Calculated properties

PET-OMAD-S (machine-learned potential) run on Pb5S2SeTe2 [I4mm], at 4 GPa finished: V/N = 27.5 Å^3/atom
HSE06 run on MgMn4Se2Te3 [I-4m2, no. 119], nonmagnetic calculation finished: calculated VBM–CBM gap = 0.00 eV
HSE06 run on BaMgAg [P4/nmm, no. 129] finished: density of states N(E) averaged over approximately E_F ± 0.2 eV = 0.621 states/eV per atom
r2SCAN+rVV10 run on Sb2Se2Te [R3m, no. 160] finished: enthalpy of formation = -0.23 eV per atom
r2SCAN+SOC run on NbTa2Ge2Si4 [Fmm2, no. 42] finished: density of states N(E) averaged over approximately E_F ± 0.2 eV = 0.277 states/eV per atom
r2SCAN run on PtIn3 [I4/mmm, no. 139] (remark: doubtful: the cell is unstable against strain in DFT) finished: single-crystal elastic constant C11 = 82.39 GPa, single-crystal elastic constant C12 = 94.52 GPa, single-crystal elastic constant C13 = 67.92 GPa, single-crystal elastic constant C33 = 117.0 GPa, single-crystal elastic constant C44 = -23.21 GPa
OFR2 run on Ag4InGa [Cmcm, no. 63] finished: density of states N(E) averaged over approximately E_F ± 0.4 eV = 0.242 states/eV per atom
r2SCAN run on MoRhCoCu [F-43m] (remark: not the ground state) finished: theoretical density = 10.20 g/cc, average distance from each atom to its closest neighbor = 2.570 Å, cell length a = 5.936 Å, mean distance between the molybdenum site and the 8 closest atoms = 2.570 Å
LDA run on BaCaPd2Si2 [P4mm] finished: density of states N(E) averaged over approximately E_F ± 0.2 eV = 0.696 states/eV per atom
PBEsol run on Gd2Mn2O7 [C2/m, no. 12], [100] axis strained uniaxially by -1.2% finished: d_max from Gd to its first coordination shell = 2.320 Å, ⟨ε_⊥⟩ = 0.632 %
HSE06 run on NaCaLuF6 [P3, no. 143] finished: calculated smallest direct gap = 9.643 eV
AM05 run on CuS2O7 [P-1, no. 2] (remark: doubtful: it includes the strain energy of another functional's geometry) finished: enthalpy of formation = -0.97 eV per atom
MACE-MPA-0 (machine-learned potential) run on Mg2ZrRu4Ge [P4/mmm, no. 123] (remark: without LO-TO splitting) finished: maximum zone-center phonon frequency (no LO-TO splitting) = 305 cm^-1
PET-OMat-S (machine-learned potential) run on NiIr2Si2 [P-3m1, no. 164] finished: lowest Γ-point phonon frequency excluding acoustic modes (imaginary reported as negative) = 117.2 cm^-1
MACE-MPA-0 (machine-learned potential) run on SrTaBiO6 [P312, no. 149] finished: lowest Γ-point phonon frequency excluding acoustic modes (imaginary reported as negative) = 57.42 cm^-1
MS-PBEl run on RhPd3 [C2/m] finished: calculated VBM–CBM gap = 0.00 eV
r2SCAN run on TaRhCoPt [Pmmm, no. 47], [001] axis strained uniaxially by +1% finished: net magnetic moment μ = 0.23 Bohr magnetons per atom
rVV10 run on CTe2 [P42/mnm] finished: m_e* = 0.57 m₀
r2SCAN run on CsRb3Pt2Sb4 [Amm2] finished: calculated VBM–CBM gap = 0.91 eV
rSCAN run on CoCu [P-3m1, no. 164] finished: calculated VBM–CBM gap = 0.00 eV
r2SCAN run on Rb2K2SnBi2 [R-3m, no. 166] finished: density of states N(E) averaged over approximately E_F ± 0.2 eV = 1.068 states/eV per atom
HSE06 run on Ca6HfS8 [Fm-3m, no. 225], [111] axis strained uniaxially by -3% finished: calculated VBM–CBM gap = 3.13 eV
MACE-MPA-0 (machine-learned potential) run on Rh6CuNiGa8 [I4/mmm, no. 139] finished: V/N = 13.8 Å^3/atom
HSE06 run on CdHg3S4 [R3m], +2.4% uniaxial strain along [11-20], other dimensions held finished: calculated smallest direct gap = 0.635 eV